Computed values

Within DFT (PBEsol), O'3-NaNiO2 (C2/m) (-1.5% biaxial strain in the (001) plane) is found to have a total magnetic moment per atom of 0.25 μB/atom. Within DFT (PBEsol), MnNi6Zn (No. 187) is found to have a total magnetic moment per atom of 0.70 μB/atom. VCdI4 (No. 12) was studied in vdW-DF-C09, where its total magnetic moment per atom equals 0.50 μB/atom. MgMnW2O8 (No. 3) (spins up-up-down) was studied in hybrid DFT (HSE06), where its total magnetic moment per atom equals 0.14 μB/atom. Rh3Ni3Cu (No. 8) was studied in DFT (PBEsol), where its total magnetic moment per atom equals 0.40 μB/atom. Within DFT (PBEsol), Cd3PrBi2 (No. 164) is found to have a total magnetic moment per atom of 0.42 μB/atom. Within DFT (LDA), FeIrPt6 (No. 139) is found to have a total magnetic moment per atom of 0.52 μB/atom. VCr5Sn2 (No. 115) (on the lattice of VMo5Sn2) was studied in DFT (r2SCAN) (remark: doubtful), where its total magnetic moment per atom equals 0.43 μB/atom. Within DFT (PBEsol), Y2CoNi4Sn3 (P-4m2) (remark: doubtful) is found to have a total magnetic moment per atom of 0.21 μB/atom. Ba3FeTa2O9 (P-3m1) (-1.5% biaxial strain in the (0001) plane) was studied in DFT (PBEsol), where its total magnetic moment per atom equals 0.27 μB/atom. TiMoS2Te2 (P-6m2) (+2.25% biaxial strain in the (0001) plane) was studied in rev-vdW-DF2, where its total magnetic moment per atom equals 0.04 μB/atom. Within DFT (r2SCAN), FeCuSi (No. 63) is found to have a total magnetic moment per atom of 0.00 μB/atom. RuCo3NiAg3 (P1) (P1 order with 47% unlike pairs) was studied in hybrid DFT (HSE06), where its total magnetic moment per atom equals 1.10 μB/atom. B2 TiCo (No. 221) was studied in DFT (LDA), where its total magnetic moment per atom equals 0.00 μB/atom. PtNO2F6 (No. 65) (+0.8% uniaxial strain along [010]) was studied in r2SCAN+D3(BJ), where its total magnetic moment per atom equals 0.10 μB/atom. Within BEEF-vdW, Nb2Mn4GeSi (P4/mmm) is found to have a total magnetic moment per atom of 0.18 μB/atom. MnTe (No. 87) was studied in hybrid DFT (HSE06), where its total magnetic moment per atom equals 2.35 μB/atom. Within hybrid DFT (HSE06), Y3Co7Pt2 (No. 166) is found to have a total magnetic moment per atom of 1.00 μB/atom. TaMnCoRh (No. 119) was studied in DFT (PBEsol), where its total magnetic moment per atom equals 0.00 μB/atom. Within hybrid DFT (HSE06), MnNiSi (No. 8) is found to have a total magnetic moment per atom of 0.42 μB/atom. Experiment gives MnNiSi (Pnma) a saturation moment per atom of 0.773 μB (300 K, at 20 kOe). Within DFT (PBEsol), CaFeTeO6 (No. 149) (spins 120° spiral) is found to have a total magnetic moment per atom of 0.00 μB/atom. Within r2SCAN+D3(BJ), CuSnO2 (No. 12) (-4.5% biaxial strain in the (010) plane, other dimensions held) is found to have a total magnetic moment per atom of 0.00 μB/atom. Within DFT (r2SCAN), Fe2Pt2Pd5 (No. 12) (spins alternating (110) planes) is found to have a total magnetic moment per atom of 0.00 μB/atom. Within mBEEF, Cr3FeAl4 (No. 123) (remark: not the ground state) is found to have a total magnetic moment per atom of 1.31 μB/atom.